third intermediate in the aqueous cleavage of the Si-N bond of Si(NH2)(OH)2-NHSiH3 (a cluster model of silicon nitride) by OH⁻, 3 further explicit waters, etchant at 1 mol/L, associative path; at this point: adduct by ωB97M-V/SMD//B3LYP-D4 -> Wiberg bond order between the central Si and the leaving N 0.72, partial charge on the central Si from IAO population analysis 1.78 e, partial charge on the leaving nitrogen from intrinsic atomic orbital analysis -1.19 e
unsupported (10-10) nanosheet of 6 cation layers taken from the wurtzite polymorph of AlN (P6_3mc), 2×1 cell, with 2 H2O taken up on each face per 31 Å² cell by r²SCAN+rVV10 (remark: the same calculation in HSE06 missed its lab check; sensitive to the arrangement of H; the k-mesh can miss a band edge) -> ionization energy from the bulk VBM averaged over both surfaces 7.06 eV
third transition state in the aqueous cleavage of the Si-F bond of Si(OSiH3)3-F (a cluster model of fluorinated SiO2) by water (helped by NH3), 3 further explicit waters, etchant at 1 mol/L, associative path; at this point: Si-F breaks by B3LYP-D4/C-PCM -> Si–F distance to the leaving group 2.221 angstrom, magnitude of the imaginary vibrational frequency 139 cm⁻¹
Ir (space group Fm-3m), Ti<sub>Ir</sub> center by RPBE + defect scattering theory (remark: spin-orbit coupling would change it) -> specific residual resistivity (dilute limit) 2.82 μΩ cm per at.%